r2SCAN-D4/SMD//B3LYP-D4 with 12 explicit outer waters predicts that the aqueous equilibrium [Ga(C2H4NO2)(H2O)4]²⁺ ⇌ [Ga(C2H4NO2)(OH)(H2O)3]⁺ + H⁺ (ligand, in any protonation state: glycinate) (remark: the same calculation in ωB97M-V/SMD missed its lab check; the method's mean absolute error on like measurements is 2.6 log units) has a negative base-10 logarithm of the acid dissociation constant at 25 °C of 0.0.
ωB97M-V/C-PCM//B3LYP-D4 gives the H₂PO₄⁻-induced splitting of the Si–N bond of the water-solvated silicon nitride cluster SiF₃-NHSiH₃ (3 further explicit waters, etchant at 1 mol/L, associative path) (remark: this method missed its lab check; the change with temperature is unreliable; ωB97M-V's Si-N barriers are far below those from measured etch rates) a log10 of the pseudo-first-order Eyring rate constant per bond in s⁻¹ at 80 °C and 1 mol/L etchant of 5.5 and a log10 of the pseudo-first-order Eyring rate constant per bond in s⁻¹ at 160 °C and 1 mol/L etchant of 6.8.
ωB97M-V/SMD//B3LYP-D4 predicts that Si–O bond scission in Si(OH)₂F-OSiH₃, a molecular model of SiO₂, via acidic hydrolysis with H₃O⁺ in water (2 further explicit waters, etchant at 1 mol/L, associative path) (remark: this method missed its lab check; probably too high, as the hydronium must stay beside the bond) has a reactant complex (RC) electronic energy relative to infinitely separated reactants of -31.5 kJ/mol, an electronic energy ΔE of transition state 1 (hydrogen transfer and Si–O bond formation) referenced to the free reactants of 18.4 kJ/mol, an electronic energy of adduct IM1 with respect to the separated reactants of 13.9 kJ/mol, an electronic energy of the second intermediate (adduct) relative to the isolated reactants of 1.4 kJ/mol, an electronic energy of the silicon–oxygen bond cleavage transition state (TS3) referenced to the infinitely separated reactants of 7.9 kJ/mol and a product complex (PC) electronic energy relative to infinitely separated reactants of -13.1 kJ/mol.
HSE06 on r2SCAN geometries predicts that an O atom (bonded to 1 In and 3 Zn at 1.93 to 2.16 Å) in amorphous InGaZnO4 (cooled at 3 K/ps) (defect-free, quenched sample 4) (remark: such values missed their lab check; a learned potential made the glass; the sign means little, as η is near 1) has an electric quadrupole coupling constant C_Q of the O-17 nucleus of -2.45 MHz.
TASK predicts that near-interface V_O, amorphous HfO₂ on 1L WSe₂ (2.0 Å into the amorphous HfO2 from interface 2, at a site bonded to 3 Hf) (remark: one site in one model; the defect moves or rebonds away from this site; a lower structure may be missing; the same calculation in HSE06 missed its lab check) has an E(+2/0) − E_v, 1L-WSe₂ of 0.48 eV.
rev-vdW-DF2 gives Sn5 cluster on H-terminated Si(111) (one H per top Si atom) (lowest form found, unreacted with the surface) (remark: the same calculation in r2SCAN+rVV10 missed its lab check; rests on an intact structure that is metastable against reacting with the surface; the program warned about an electronic state) an average binding energy per atom of the supported cluster, free-atom reference (positive = bound) of 2.58 eV.
rev-vdW-DF2 gives the reaction CH2NH* → CH2N* + H* on Ru(0001) a d_TS(N-H), breaking bond of 1.35 Å, an imaginary frequency of the transition state (magnitude, rigid slab) of 1105 cm^-1, a net Bader charge of the adsorbate at the transition state of -0.50 e and a ZPE(TS) − ZPE(reactant state) of -0.16 eV.
ωB97M-V//ωB97X-D3(BJ) predicts that dissociative ionization of gas-phase TiCl₃Br by electron impact to give TiCl₃⁺ + Br + 2e⁻ (remark: not checked against measurements) has a thermochemical threshold E_th(0 K) of 12.02 eV.
rev-vdW-DF2 on r2SCAN+rVV10 geometries gives one He atom on free-standing graphene with a Stone-Wales defect (remark: r2SCAN+rVV10 missed its lab check on the few such cases measured) an adsorption energy E_ads in the physisorbed state (negative when bound) of -0.023 eV.
ωB97M-V//ωB97X-D3(BJ) gives dissociative ionization of gaseous TaOI₂ into TaOI + I⁺ + 2 e⁻ by electron impact (remark: not checked against measurements; includes a large, rough spin-orbit shift; a ground state's spin is unsure) a thermochemical threshold E_th(0 K) of 14.03 eV.
PBEsol predicts that the band of the antisymmetric C-H stretch of CH3 bonded to C (2 modes per cell) at the reacting site after the step O-H* + Si(nPr)(OMe)3 → O-Si(nPr)(OMe)2* + MeOH on a-SiO₂ (4.1 OH/nm²) (1.5 nm² cell) (remark: such values missed their lab check in r2SCAN+rVV10; one small patch, and a learned potential made the glass; the product may have lower forms) has an intensity-weighted mean harmonic frequency of 3024 cm^-1.
r2SCAN predicts that tetragonal (P42/nmc) HfO2 with Fe on 18.8% of the cation sites and compensating vacancies on 4.69% of the O sites (stress-free, one quasi-random Hf26Fe6O61 cell) (remark: not checked against measurements; the tetragonal cell is distorted, and is tetragonal only on average) has a direction-averaged optical permittivity of 4.97.
r2SCAN with spin–orbit coupling + Boltzmann transport with a constant mean free path gives rhombohedral RbGa₇ in R3̄m, #166 (r2SCAN structure) (remark: not checked against measurements) a transverse ordinary magnetoresistance Δρ/ρ_0 (three-axis mean, B × mean free path = 100 T·nm) of 3.0 %, a transverse ordinary magnetoresistance Δρ/ρ_0 (three-axis mean, B × mean free path = 1000 T·nm) of 81 %, a relative resistivity change from orbital motion in a longitudinal magnetic field, averaged over three axes at Bℓ = 100 T nm of 1.6 % and a relative resistivity change from orbital motion in a longitudinal magnetic field, averaged over three axes at Bℓ = 1000 T nm of 30 %.
HSE06-D3(BJ)//r2SCAN+rVV10 gives the reaction Hf(CH3)3* + F* → Hf vacancy + HfF(CH3)3(g) at a top Hf atom (originally bonded to 6 F) on amorphous HfOF₂ (1.39 nm² cell) (remark: not checked against measurements; one site of one small amorphous model) an energy to desorb the etch product of 2.26 eV.
HSE06 gives tetragonal P42/nmc ZrO₂ with Pb substituting 3.12% of the cation sites and charge-compensating vacancies on 1.56% of the O sites (stress-free, one quasi-random Zr31PbO63 cell) (remark: the same calculation in r2SCAN+rVV10 missed its lab check; the tetragonal cell is distorted, and is tetragonal only on average; functionals disagree widely) a mean strain-clamped static permittivity, electronic plus ionic of 43.6, a smallest principal component of the clamped static dielectric tensor of 19.7, a median principal value of the static relative permittivity tensor, constant strain of 44.0 and a maximum principal value of the clamped static dielectric tensor (constant strain) of 67.0.
r2SCAN gives wurtzite AlN with Mg on 8.33% of the cation sites and O on 8.33% of the anion sites (stress-free, one quasi-random Al44Mg4N44O4 cell) a √(C_33^D/ρ) of 10.80 km s⁻¹.
HSE06 predicts that YRu4Sn6 in I-42m (r2SCAN structure) has an areal ballistic conductance for transport normal to the (001) plane of 0.185 ×10¹⁵ S/m², an areal ballistic conductance for transport normal to the (100) plane of 0.181 ×10¹⁵ S/m², an areal ballistic conductance for transport normal to the (110) plane of 0.175 ×10¹⁵ S/m², an areal ballistic conductance for transport normal to the (101) plane of 0.185 ×10¹⁵ S/m² and an areal ballistic conductance for transport normal to the (111) plane of 0.183 ×10¹⁵ S/m².
LDA gives polar orthorhombic (Pca21) ZrO2 with Sc on 3.12% of the cation sites and Nb on 3.12% of the cation sites (stress-free, one quasi-random Zr30ScNbO64 cell, lowest unconstrained path found for polarization reversal in 32 formula units) (remark: not checked against measurements) a switching barrier E_b of 32.7 meV per formula unit.
harmonic transition-state theory on optB88-vdW//rev-vdW-DF2 predicts that the reaction SiH2I* → SiHI* + H* on Ni-terminated δ-Ni2Si(100) (axes b < a < c) (remark: the same calculation in rev-vdW-DF2 missed its lab check on barriers; a pose with a barely broken bond is lower) has a log10 of the forward rate constant in s⁻¹ at 200 °C of 9.4, a log10 of the forward rate constant in s⁻¹ at 300 °C of 10.1 and a log10 of the forward rate constant in s⁻¹ at 400 °C of 10.6.
rev-vdW-DF2 with spin-orbit coupling gives a 5-layer stack of WS2 in AbA CaC BcB CaC AbA stacking (sites lettered from the bottom, anions in capitals) (remark: not checked against measurements) a mean on-site electrostatic potential of layer 2 with respect to that of layer 1 (layers labeled from the bottom) of 68.5 mV, a mean on-site electrostatic potential of layer 3 with respect to that of layer 2 (layers labeled from the bottom) of 60.3 mV, a mean on-site electrostatic potential of layer 4 with respect to that of layer 3 (layers labeled from the bottom) of -60.3 mV and a mean on-site electrostatic potential of layer 5 with respect to that of layer 4 (layers labeled from the bottom) of -68.5 mV.
ωB97M-V/SMD//B3LYP-D4 with 12 explicit outer waters plus a DLPNO-CCSD(T) correction found without them gives the aqueous equilibrium [Ge(OH)6]²⁻ + H4SiO4 ⇌ [Ge(H2SiO4)(OH)4]²⁻ + 2 H2O (ligand, in any protonation state: silicate) (remark: not checked against measurements, and ωB97M-V/SMD's mean absolute error on binding constants is 1.8 log units) a common logarithm of the reaction equilibrium constant at 25 °C of 5.0.
scalar-relativistic r2SCAN gives an isolated neutral Ti–As atom pair (lowest electronic state found) a ΔE from the lowest to the next-lowest electronic configuration found at R = 1.3 Å of 0.34 eV, a ΔE from the lowest to the next-lowest electronic configuration found at R = 1.4 Å of 0.58 eV, a ΔE from the lowest to the next-lowest electronic configuration found at R = 1.5 Å of 0.74 eV, a ΔE from the lowest to the next-lowest electronic configuration found at R = 1.6 Å of 0.09 eV, a ΔE from the lowest to the next-lowest electronic configuration found at R = 1.8 Å of 0.29 eV and a ΔE from the lowest to the next-lowest electronic configuration found at R = 2 Å of 0.15 eV.
HSE06 (partly with r2SCAN force constants) + T-matrix and Boltzmann transport gives a Zr dopant on a Zn site in wurtzite ZnO in P6₃mc, #186 (charge +2, no free-carrier scattering, 1e20 defects/cm³, averaged over directions) (remark: the same calculation in r2SCAN missed its lab check on dopants that give free carriers; the defect's scattering is probably a little low; the change in the bonds probably reaches beyond the atoms calculated) a suppression of the phonon thermal conductivity at 300 K of 38 % and an extra thermal resistivity at T = 300 K of 11 m K/kW.
PBE0-D3(BJ) gives gaseous Si(NHEt)(OMe)3 a d_Si-N (central atom-ligand bond) of 1.695 Å, a d_Si-O (central atom-ligand bond) of 1.627 Å, an IAO partial charge of the central Si atom of 1.75 e and a net Bader charge on the Si center of 3.24 e.